{"compound": "rhombohedral CsSiI3", "space_group": "R3m, no. 160", "method": "r²SCAN, of the electrons alone, at long wavelengths", "birefringence Δn": 0.046, "refr. index": 2.754}